Computed values

## HfSiO4 (space group I41/amd), Si on Hf's site next to Ti on Hf's site, in its lowest form at each charge
r2SCAN meta-GGA results
remark: the supercell may bias an open shell's anisotropy; not checked against measurements
lowest principal value of the force dipole tensor at defect charge q = -1, Fermi level at the top of the valence band (positive when it dilates the crystal): -23.7 eV
intermediate principal component of the defect elastic dipole in charge state -1, Fermi energy at the valence-band maximum, positive for a defect that expands the host: -16.8 eV
maximum eigenvalue of the elastic dipole tensor Pij for q = -1 and EF = E_VBM (positive = expansive): 4.7 eV

## α-cristobalite SiO2(101) with 4.9 single silanols per nm², reaction O-Mn(EtCp)* + N2H4 → O-Mn(NHNH2)* + EtCpH (co-reactant's ligand exchange; following O-H* + Mn(EtCp)2 → O-Mn(EtCp)* + EtCpH; the grafted Mn is bonded to one O and one OH of the surface), 1.63 nm² cell
r2SCAN+rVV10 results
d(Mn-N) of the new bond, product: 1.92 Å

## bare Pt(111), reaction Ti(NMe2)4 → Ti(NMe2)3* + NMe2* (dissociative adsorption), 1.07 nm² cell
r2SCAN+rVV10 results
remark: its electronic state is in doubt; other bonds change too; the saddle covers only a later part of the step
net Bader charge of the reacting Pt atom at the saddle point: 0.18 e
net Bader charge of the reacting Ti atom at the saddle point: 1.94 e
net Bader charge of the reacting N atom at the saddle point: -0.98 e

## MoBr3 adsorbed on Si-terminated Mo3Si(110) precovered with 17.7 Si per nm², 1.35 nm² cell
r2SCAN+rVV10//rev-vdW-DF2 results
remark: the same calculation in rev-vdW-DF2 missed its lab check on clean surfaces; the surface itself rearranges; an adsorbed state may be short-lived; the search may have missed a lower arrangement of the layer
binding energy to the surface (negative if bound): -4.16 eV
adsorption energy difference from the bare surface (positive if weaker): 0.13 eV

## gas-phase dissociative ionization e⁻ + CoCp(CO)(SMe2) → CoCp(CO) + Me2S⁺ + 2 e⁻
PBE0-D3(BJ)//ωB97X-D3(BJ) results
remark: not checked against measurements; the double hybrid and the other functionals disagree; a ground state's spin is unsure
0 K thermochemical limit for the reaction: 9.09 eV

## clean (100) surface of MgO, Cl atom (in Cl3Si; bonded to Si; Cl-Si 2.03 Å; one of 2 alike) of the adsorbed product of the step Si2Cl6 → SiCl3* + SiCl3* (SiCl3 = trichlorosilyl), surface concentration Γ = 0.71 nm⁻²
r2SCAN ΔSCF on r2SCAN+rVV10 geometries results
remark: not checked against measurements; the product may have lower forms
Cl 2p3/2 binding energy shift relative to Cl bonded to Si in gas-phase Si2Cl6: -1.50 eV
Cl 2p3/2 CLS in the initial-state approximation, relative to Cl bonded to Si in isolated Si2Cl6 molecules: -0.60 eV
final-state term of ΔBE(Cl 2p3/2) vs. gas-phase Si2Cl6 (reference Cl bonded to Si): -0.90 eV

## N at the O site near the GaN(0001) interface with Al2SiO5 on top, 0.8 Å inside the amorphous Al2SiO5 from interface 1, where it meets the Ga face (0001) of GaN, site with bonds to 2 Al and 1 Ga
HSE06 hybrid DFT results
remark: one site in one model; this method missed its lab check
isotropic N-14 hyperfine coupling constant of the atom with the largest spin density, charge state 0: 24.3 MHz

## the reaction NiCl2* → NiCl* + Cl* on Ni/Si-terminated NiSi(111) precovered with 6.9 Cl per nm², 1.16 nm² cell
RPBE//rev-vdW-DF2 results
remark: the saddle has no imaginary mode on a rigid slab; the layer rearranges into a higher form than its reference, and a lower one may exist
transition-state energy relative to the gas-phase reactant: -0.22 eV
ETS(covered) − ETS(clean), both relative to the gas phase: 2.55 eV

## N-terminated rock-salt TaN(111) / hcp Ru(0001) junction, layers listed bottom to top, 3:4 commensurate supercell, up to 0.2% strain, close-packed directions misaligned by 30° between successive crystals
r2SCAN + Landauer transport results
remark: this method missed its lab check on sharp joins of pure metals; an idealized interface; a layer is distorted or partly rebuilt
area-specific resistance: 6.61 fΩ m²
mean electron reflection probability 1 − ⟨T⟩, incident from the bottom TaN lead: 91.7 %
mean reflection coefficient for electrons arriving from the top Ru layer: 91.7 %
conductance per area from the Landauer formula: 0.1388 ×10¹⁵ S/m²

## Nb_W+C_S complex, two substituents on neighbouring sites, in isolated free-standing monolayer 2H-WS2
HSE06 hybrid DFT results
remark: a lower bound, as the guest's own compounds aren't counted; not checked against measurements
formation energy when neutral (W-rich, with Nb from bcc Nb and C from graphite): 2.02 eV
formation energy when neutral (S-rich, with Nb from bcc Nb and C from graphite): 0.65 eV

## Si-decorated Σ9 (114)[1-10] symmetric tilt grain boundary in bcc W, taking the place of tungsten atoms, 2.35 solute atoms per square nanometre
r2SCAN meta-GGA results
smallest distance between an silicon atom and any tungsten atom: 2.54 Å
net atomic charge of the Si solute from Bader analysis: -0.62 e
normal expansion relative to the clean grain boundary: -0.16 Å

## amorphous In-Ga-Zn oxide (In:Ga:Zn = 2:3:1), Ga atom (with a share of the trapped electrons; neighbours O at 1.87, 1.89 and 1.91 Å; nearest metal In at 2.62 Å; 1.72 Å from the defect) at an O vacancy holding one H (charge -1; as H on metal; the missing O was bonded to 1 In and 2 Ga; nearest metals Ga at 1.7 Å, In at 1.8 Å, Ga at 2.1 Å, Ga at 3.0 Å and Ga at 3.5 Å)
r2SCAN meta-GGA results
remark: not checked against measurements; a learned potential made the glass; the structure isn't a minimum in HSE06; metals trap two of the electrons, and in HSE06 such forms are almost never as stable as charge +1; includes a lasting rearrangement of the glass; without the cell's charged background, about 0.2 eV higher per unit of positive charge; with the core hole its sign may differ
Ga 1s BE shift (initial state only) vs. mean Ga BE of the defect-free film: 0.11 eV
initial-state gallium 1s core-electron binding energy minus that of the same atom without the defect: 0.02 eV

## ring-opening step cyclo[C(O)CCHCHCCCH2CH2]* -> CHCHCC(O)CH2CH2CC* on the Ir(100) surface
r2SCAN+rVV10//rev-vdW-DF2 results
remark: the same calculation in rev-vdW-DF2 missed its lab check
barrier height from the adsorbed reactant to the transition state: 0.95 eV

## Ru-doped 2H-MoS2 (P63/mmc) with 4.17% of Mo sites substituted (7.7×10²⁰ cm⁻³), bulk, neutral dopants in a periodic supercell, pristine r2SCAN+rVV10 lattice constants, C2v site symmetry, SOC neglected
LAK on r2SCAN+rVV10 geometries results
remark: not checked against measurements; another form is close in energy, and other methods may prefer it; the valence band edge is ill-defined
calculated centroid of the second-lowest in-gap impurity band, measured from the valence band maximum: 0.91 eV
calculated E_min − E_VBM of the second-lowest impurity band in the gap: 0.76 eV
calculated top of the second-lowest impurity band in the band gap, measured from the valence band maximum: 0.99 eV
filling of the second-lowest impurity band in the gap: 0.0 %
Ru site projection of the second-lowest in-gap defect band: 25 %
fraction on the neighbours of Ru of the second-lowest impurity band in the gap: 13 %

## Ga-Zn-O in the amorphous phase (Ga:Zn at. ratio 1:5), Zn atom (bonded to 4 O; 3.46 Å from the defect) at an O vacancy (charge 0; the missing O was bonded to 1 Ga and 3 Zn; nearest metals Zn at 1.4 Å, Zn at 1.8 Å, Zn at 1.9 Å, Ga at 3.0 Å and Zn at 3.4 Å)
r2SCAN meta-GGA results
remark: not checked against measurements; a learned potential made the glass; includes a lasting rearrangement of the glass; with the core hole its sign may differ
Zn 1s BE shift (initial state only) vs. mean Zn BE of the defect-free film: -0.05 eV
initial-state zinc 1s core-electron binding energy minus that of the same atom without the defect: -0.09 eV

## In-Zn-O in the amorphous phase (In:Zn at. ratio 1:3), O atom (bonded to 2 In and 1 Zn; 1.66 Å from the defect) at interstitial H (charge +1; as a hydroxyl; nearest metals Zn at 2.3 Å, Zn at 2.4 Å, In at 2.7 Å, Zn at 2.9 Å and Zn at 3.2 Å)
r2SCAN meta-GGA results
remark: not checked against measurements; a learned potential made the glass; includes a lasting rearrangement of the glass; without the cell's charged background, about 0.2 eV higher per unit of positive charge; with the core hole its sign may differ
O 1s BE shift (initial state only) vs. mean O BE of the defect-free film: -0.19 eV
initial-state oxygen 1s core-electron binding energy minus that of the same atom without the defect: 0.13 eV

## intermediate in the aqueous oxidation of the Si-Si bond of SiH3-SiH3 (a cluster model of silicon) by H2O2, 4 further explicit waters, etchant at 1 mol/L, multistep oxidation; at this point: with the bond whole
B3LYP-D4/C-PCM results
length of the Si–Si bond to the leaving group: 2.348 Å

## MgZnSe2 (space group P-4m2), Ir on Zn's site, an ordered alloy
r2SCAN+rVV10 results
remark: the spin is unsure
local magnetic moment on the Ir atom in charge state 0, within its PAW sphere: 1.81 Bohr magnetons
local magnetic moment on the Ir atom in charge state -1, within its PAW sphere: 1.22 Bohr magnetons

## amorphous InGaZnO4 network, reaction In-O + H2S → In-SH + H-O of one molecule with one In-O bond, one reaction site selected for a low transition state, bond length 2.09 Å, 5 O on the attacked In, 1 Zn and 2 In on the leaving O, angles to that bond at O of 93° and 132°
r2SCAN+rVV10 results
remark: not checked against measurements; a learned potential made the glass; other bonds change too; the search is unsure in glasses with a metal; includes a lasting rearrangement of the glass
reactant complex energy with respect to the isolated molecule and the empty glass: 1.06 eV

## sapphire (aluminum(III) oxide), F-Y pair (FO–YAl), charge 0, spin 1/2, about C1 symmetry, nucleus: Y with 6 O at 2.08 to 2.97 Å and 1 F at 2.12 Å, part of the defect and with the most spin
DD-PBE0 on HSE06 geometries results
remark: this charge is never the stable one
integrated spin magnetization in the atom's Voronoi volume: 0.312 electrons

## gaseous Y(NMe2)3, name: tris(dimethylamido)yttrium
ωB97M-V//ωB97X-D3(BJ) results
change in cation energy upon geometry optimization from the neutral structure: -0.55 eV
ΔE_relax (anion, neutral geometry → anion geometry): -0.22 eV

## luzonite Ga3AlAs4, Ru interstitial (Ru_i), atomically ordered alloy, each species in equilibrium with its pure elemental phase
r2SCAN with HSE06 band edges results
remark: a lower state may be missing; not checked against measurements
defect formation enthalpy with the Fermi energy at midgap: 2.70 eV
favoured charge state with the Fermi energy at the middle of the band gap: 0.00 e

## amorphous multicomponent oxide with In, Ga and Zn cations in a mole ratio of 2:1:3, H atom (of a hydroxyl; nearest O at 1.015 and 1.52 Å; its O has Ga at 1.83 Å (which has 4 O), Zn at 2.11 Å (5 O), In at 2.47 Å (4 O)) at interstitial H (charge -1; as a hydroxyl; nearest metals Ga at 2.3 Å, Zn at 2.6 Å, Ga at 2.6 Å, In at 2.8 Å and In at 2.8 Å)
LAK on r2SCAN geometries results
remark: such values missed their lab check, which had only other elements; a learned potential made the glass; metals trap two of the electrons, and in HSE06 such forms are almost never as stable as charge +1; includes a lasting rearrangement of the glass
electric quadrupole coupling constant C_Q of the ²H nucleus: 0.152 MHz
EFG tensor asymmetry: 0.13

## cobalt disilicide (space group Fm-3m), Si-site Sc (ScSi), element-rich limits at μi = μi(pure element) or where a vacancy formation energy reaches zero, other compounds neglected
optB86b-vdW on r2SCAN geometries results
remark: not checked against measurements
solution energy of Sc under Co-rich conditions, relative to bulk Sc: -0.32 eV
solution energy of Sc under Si-rich conditions, relative to bulk Sc: 0.35 eV

## HCl* dissociation to Cl* + H* on Si-terminated NbSi2(10-12) at a preadsorbed F density of 13.7 nm⁻², A = 1.53 nm²
harmonic transition-state theory on r2SCAN+rVV10//rev-vdW-DF2 results
remark: the same calculation in rev-vdW-DF2 missed its lab check on clean surfaces' barriers; the surface itself rearranges; the layer rearranges into a higher form than its reference, and a lower one may exist; may include a further rebuilding of the surface; any barrier to entering the layer is left out
log₁₀ of the reaction probability per gas-surface collision at 300 °C, without blocking by the layer: -3.3

## initially clean Rh(100) after adsorption of 7.0 I atoms per nm², reaction I(g) → I(surface), cell area 1.15 nm²
r2SCAN+rVV10 results
remark: this method missed its lab check; its electronic state is in doubt; r2SCAN+rVV10's magnetism here may be an artefact
average reaction energy from zero to this coverage: -3.44 eV

## zinc-blende gallium monoarsenide (space group F-43m), Se-vacancy pair (SeAs–VGa), charge -2, atom: As with 3 Ga at 2.42 to 2.43 Å, 2.2 Å from the defect
r2SCAN ΔSCF results
remark: such values missed their lab check; one k-point can split like atoms by about 0.3 eV
As 3d BE shift vs. pristine crystal: -1.13 eV
initial-state contribution to the As 3d core-level shift relative to the perfect crystal: -1.11 eV
final-state contribution to the As 3d core-level shift relative to the perfect crystal: -0.02 eV

## amorphous In-Ga oxide (In:Ga = 1:2), Ga atom (bonded to 4 O; 2.62 Å from the defect) at an O vacancy holding one H (charge +1; as H on metal; the missing O was bonded to 3 Ga; nearest metals Ga at 1.9 Å, Ga at 1.9 Å, Ga at 2.6 Å, In at 3.2 Å and Ga at 3.3 Å)
r2SCAN meta-GGA results
remark: not checked against measurements; a learned potential made the glass; without the cell's charged background, about 0.2 eV higher per unit of positive charge; with the core hole its sign may differ
Ga 1s BE shift (initial state only) vs. mean Ga BE of the defect-free film: 0.09 eV
initial-state gallium 1s core-electron binding energy minus that of the same atom without the defect: -0.10 eV

## gaseous CI3, name: triiodomethyl radical
binary-encounter-Bethe (BEB) theory on G0W0 levels//ωB97X-D3(BJ) results
remark: not checked against measurements
σ_ion (total, electron impact, 8 eV): 0.0235 Å²
σ_ion (total, electron impact, 10 eV): 0.439 Å²
σ_ion (total, electron impact, 12 eV): 2.51 Å²
σ_ion (total, electron impact, 15 eV): 5.98 Å²
σ_ion (total, electron impact, 20 eV): 10.6 Å²
σ_ion (total, electron impact, 30 eV): 15.9 Å²

## amorphous In-Ga-Zn oxide (In:Ga:Zn = 3:1:1), In atom (bonded to 6 O; 3.53 Å from the defect) at an O vacancy holding two H (charge 0; as two H on metals; the missing O was bonded to 4 In; nearest metals In at 2.1 Å, In at 2.2 Å, In at 2.4 Å, In at 2.6 Å and In at 3.8 Å)
LAK on r2SCAN geometries results
remark: such values missed their lab check, which had only other elements; a learned potential made the glass; the structure isn't a minimum in HSE06
¹¹⁵In nuclear quadrupole coupling constant (C_Q): 252 MHz

## Mo(PF3)6* on tetragonal MoSi2(110) (Mo/Si termination)
rev-vdW-DF2 results
maximum Mo–P bond distance in the adsorbate: 2.38 Å
maximum F–P bond distance in the adsorbate: 1.59 Å

## Ti substituting for W in an isolated 2H-WSe2 monolayer biaxially compressed by 2%
rev-vdW-DF2 results
remark: such values missed their lab check
(−/2−) thermodynamic transition level above the valence band edge: 1.42 eV
(−/2−) thermodynamic transition level below the conduction band edge: 0.13 eV
defect level ε(-1/-2) with respect to the vacuum level: -3.82 eV